Simulation summary

Compound; Symmetry; Functional; Result; experiment
Pd3Rb2Se4; Fmmm, orthorhombic; r2SCAN+rVV10; formation energy -0.81 eV per atom; -
Ge2ON2; Pbcn; r2SCAN; "theoretical density 4.55 g/cm^3; decomposition energy ΔEd (compound minus competing phases) 16 meV atom⁻¹; cohesive energy 4.68 eV per atom"; -
wurtzite LiBr; -; HSE06; computed electronic band gap 6.15 eV; LiBr (NaCl structure, Fm-3m): band gap 7.6 eV
Cd2LaTlSe4; R-3m, rhombohedral; r2SCAN+rVV10; atomic volume 30.2 Å³/atom; -